| Compound | Space group | Functional | Heat of formation [eV atom⁻¹] |
|---|---|---|---|
| HgInGaSnP4 | I-4 | HSEsol | -0.2 |